crystal & case & theory & remark & energy required to break the bond at T = 0 K [eV] \\
\hline
gas-phase dissociation OSiMe3 → Si(O)Me2 + CH3 & parent molecule: trimethylsiloxyl radical & B2GP-PLYP-D3(BJ)//ωB97X-D3(BJ) & not checked against measurements & 0.93 \\
the gas-phase dissociation GeF4(thf) → GeF4 + THF & thf: tetrahydrofuran & r²SCAN-D4//ωB97X-D3(BJ) & not checked against measurements & 0.65 \\
splitting of a free HOCO molecule into neutral C(OH) and O fragments & parent molecule: hydroxyformyl radical & CCSD(T)//ωB97X-D3(BJ) & not checked against measurements & 6.51 \\
splitting of a free GeF2Cl2 molecule into neutral GeFCl2 and F fragments & - & ωB97M-V//ωB97X-D3(BJ) & not checked against measurements & 5.12 \\
splitting of a free WSF molecule into neutral WS and F fragments & - & ωB97M-V//ωB97X-D3(BJ) & not checked against measurements; a ground state's spin is unsure & 5.95 \\
the gas-phase dissociation NbOF → NbF + O & - & B2GP-PLYP-D3(BJ)//ωB97X-D3(BJ) & not checked against measurements & 7.70 \\
the gas-phase dissociation InBr3(NCMe) → InBr3 + MeCN & NCMe: acetonitrile & ωB97M-V//ωB97X-D3(BJ) & not checked against measurements & 0.86 \\
vapor-phase CF3CH=CHF splitting into neutral CF3CHCH and F fragments & parent molecule: (E)-1,3,3,3-tetrafluoropropene & r²SCAN-D4//ωB97X-D3(BJ) & not checked against measurements & 5.21 \\
splitting of a free GeBr2I molecule into neutral GeBrI and Br fragments & - & r²SCAN-D4//ωB97X-D3(BJ) & not checked against measurements & 1.79 \\
gas-phase dissociation IrCp(CO)(OH2) → IrCp(OH2) + CO & - & ωB97M-V//ωB97X-D3(BJ) & not checked against measurements; far from the other functionals; a ground state's spin is unsure & 2.69 \\
splitting of a free C2H5F molecule into neutral CH3CHF and H fragments & parent molecule: fluoroethane & CCSD(T)//ωB97X-D3(BJ) & not checked against measurements & 4.21 \\
the gas-phase dissociation Me2S → CH3SCH2 + H & parent molecule: dimethyl sulfide & PBE0-D3(BJ)//ωB97X-D3(BJ) & not checked against measurements & 3.80 \\
gas-phase dissociation GeMe2Br2 → GeMe2Br + Br & - & PBE0-D3(BJ)//ωB97X-D3(BJ) & not checked against measurements & 3.61 \\
gas-phase dissociation NEt → CH3CHN + H & parent molecule: ethylnitrene & r²SCAN-D4//ωB97X-D3(BJ) & not checked against measurements & 1.32 \\
Sr(O2CH)2 → Sr(O2CH) + O2CH (gas phase) & - & r²SCAN-D4//ωB97X-D3(BJ) & not checked against measurements & 5.33 \\
the gas-phase dissociation Al(vinyl) → Al + C2H3 & - & ωB97M-V//ωB97X-D3(BJ) & not checked against measurements & 3.49 \\
the gas-phase dissociation HfF4(AsH3) → HfF4 + AsH3 & - & PBE0-D3(BJ)//ωB97X-D3(BJ) & not checked against measurements & 0.31 \\
gas-phase dissociation InMe2Br → InMe2 + Br & - & B2GP-PLYP-D3(BJ)//ωB97X-D3(BJ) & not checked against measurements & 3.81 \\
gas-phase dissociation GaMe2(CF3) → GaMe2 + CF3 & - & r²SCAN-D4//ωB97X-D3(BJ) & not checked against measurements & 3.05 \\
the gas-phase dissociation AlH(SMe) → Al(SMe) + H & - & B2GP-PLYP-D3(BJ)//ωB97X-D3(BJ) & not checked against measurements & 1.77 \\
gas-phase dissociation MgH(iPr) → Mg(iPr) + H & - & B2GP-PLYP-D3(BJ)//ωB97X-D3(BJ) & not checked against measurements & 2.77 \\
splitting of a free AlI3 molecule into neutral AlI2 and I fragments & - & B2GP-PLYP-D3(BJ)//ωB97X-D3(BJ) & not checked against measurements & 3.32 \\
splitting of a free MoO2FCl molecule into neutral MoO2F and Cl fragments & - & r²SCAN-D4//ωB97X-D3(BJ) & not checked against measurements & 4.43 \\
splitting of a free SnCl2(NH2) molecule into neutral SnCl(NH2) and Cl fragments & - & ωB97M-V//ωB97X-D3(BJ) & not checked against measurements & 1.93 \\